Computed values

r2SCAN gives the (111) Li2AgAl surface [F-43m] an adsorption energy of H2O by r2SCAN of -0.62 eV, an adsorption energy of NH3 by r2SCAN of -0.62 eV and an adsorption energy of H2O less that of NH3 by r2SCAN of -0.002 eV.
r2SCAN gives the (111) surface of CuNi2O4 [Fd-3m] (slab: large) an adsorption energy of H2O by r2SCAN of -1.27 eV, an adsorption energy of NH3 by r2SCAN of -1.80 eV and an adsorption energy of H2O less that of NH3 by r2SCAN of 0.53 eV.
r2SCAN predicts that the (110) D03 Cu3Al surface has an adsorption energy of H2O by r2SCAN of -0.48 eV.
r2SCAN gives Ta2W5Mo5 [C2/m] an adsorption energy of H2O by r2SCAN of -0.77 eV, an adsorption energy of NH3 by r2SCAN of -1.09 eV and an adsorption energy of H2O less that of NH3 by r2SCAN of 0.322 eV.
r2SCAN gives the (010) Mg2HgTe3 surface [Cc] an adsorption energy of H2O by r2SCAN of -1.06 eV.
r2SCAN predicts that the (10-14) surface of LaNiO3 [R-3c] has an adsorption energy of H2O by r2SCAN of -0.89 eV, an adsorption energy of NH3 by r2SCAN of -1.12 eV and an adsorption energy of H2O less that of NH3 by r2SCAN of 0.23 eV.
r2SCAN predicts that the (001) La4Ni3Zn surface [Pmm2] has an adsorption energy of H2O by r2SCAN of -0.75 eV, an adsorption energy of NH3 by r2SCAN of -0.67 eV and an adsorption energy of H2O less that of NH3 by r2SCAN of -0.080 eV.
r2SCAN predicts that the (10-10) surface of Ru2B3 [P63/mmc] has an adsorption energy of H2O by r2SCAN of -0.73 eV, an adsorption energy of NH3 by r2SCAN of -1.53 eV and an adsorption energy of H2O less that of NH3 by r2SCAN of 0.796 eV.
r2SCAN predicts that the (110) Pt2Cu2Be surface [I4/mmm] (slab: large) has an adsorption energy of H2O by r2SCAN of -0.49 eV, an adsorption energy of NH3 by r2SCAN of -0.80 eV and an adsorption energy of H2O less that of NH3 by r2SCAN of 0.31 eV.
r2SCAN predicts that the (001) Cu13Si2 surface [Cmcm] (slab: large) has an adsorption energy of H2O by r2SCAN of -0.34 eV, an adsorption energy of NH3 by r2SCAN of -0.69 eV and an adsorption energy of H2O less that of NH3 by r2SCAN of 0.349 eV.
r2SCAN gives the (001) WGe2 surface [I4/mmm] (slab: large) an adsorption energy of H2O by r2SCAN of -0.25 eV, an adsorption energy of NH3 by r2SCAN of -0.63 eV and an adsorption energy of H2O less that of NH3 by r2SCAN of 0.379 eV.
r2SCAN predicts that the (001) FeCo2Sn2 surface [Pmma] (slab: large) has an adsorption energy of H2O by r2SCAN of -0.37 eV, an adsorption energy of NH3 by r2SCAN of -0.65 eV and an adsorption energy of H2O less that of NH3 by r2SCAN of 0.279 eV.
r2SCAN gives Ni2ZrGe [Pnma] (slab: large) an adsorption energy of H2O by r2SCAN of -1.17 eV, an adsorption energy of NH3 by r2SCAN of -1.31 eV and an adsorption energy of H2O less that of NH3 by r2SCAN of 0.14 eV.
r2SCAN predicts that the (103) surface of SmCu2Ga2 [I4/mmm] (slab: large) has an adsorption energy of H2O by r2SCAN of -0.81 eV, an adsorption energy of NH3 by r2SCAN of -0.99 eV and an adsorption energy of H2O less that of NH3 by r2SCAN of 0.177 eV.
r2SCAN gives the (100) Fe3Co4Ga surface [P4/mmm] an adsorption energy of H2O by r2SCAN of -0.50 eV, an adsorption energy of NH3 by r2SCAN of -0.88 eV and an adsorption energy of H2O less that of NH3 by r2SCAN of 0.378 eV.
r2SCAN gives the (021) surface of Dy3Co3Cu [Cmcm] an adsorption energy of H2O by r2SCAN of -1.04 eV, an adsorption energy of NH3 by r2SCAN of -0.98 eV and an adsorption energy of H2O less that of NH3 by r2SCAN of -0.054 eV.
r2SCAN predicts that the (100) Tb3Cu20Sb11 surface [F-43m] has an adsorption energy of H2O by r2SCAN of -1.01 eV, an adsorption energy of NH3 by r2SCAN of -1.17 eV and an adsorption energy of H2O less that of NH3 by r2SCAN of 0.157 eV.
r2SCAN predicts that the (110) Hf2Rh3Cd surface [P4/mmm] (slab: large) has an adsorption energy of H2O by r2SCAN of -1.01 eV, an adsorption energy of NH3 by r2SCAN of -1.28 eV and an adsorption energy of H2O less that of NH3 by r2SCAN of 0.27 eV.
r2SCAN predicts that the (211) Ca3Ni4Ga4 surface [I-43m] has an adsorption energy of H2O by r2SCAN of -0.87 eV, an adsorption energy of NH3 by r2SCAN of -0.92 eV and an adsorption energy of H2O less that of NH3 by r2SCAN of 0.053 eV.
r2SCAN predicts that the (100) surface of RbCu2Sb2 [C2/m] has an adsorption energy of H2O by r2SCAN of -0.60 eV, an adsorption energy of NH3 by r2SCAN of -0.43 eV and an adsorption energy of H2O less that of NH3 by r2SCAN of -0.163 eV.
r2SCAN predicts that the (11-21) NiPdSi surface [P-62m] has an adsorption energy of H2O by r2SCAN of -0.61 eV.
r2SCAN predicts that the (10-10) CaCu5-type LaNi5 surface has an adsorption energy of H2O by r2SCAN of -0.82 eV.
r2SCAN predicts that the (0001) surface of MoRu3 [P63/mmc] has an adsorption energy of H2O by r2SCAN of -0.66 eV, an adsorption energy of NH3 by r2SCAN of -1.03 eV and an adsorption energy of H2O less that of NH3 by r2SCAN of 0.371 eV.
r2SCAN gives Ba3Cu4Sb4 [C2/m] (remark: −0.76 eV on another face) an adsorption energy of H2O by r2SCAN of -0.99 eV.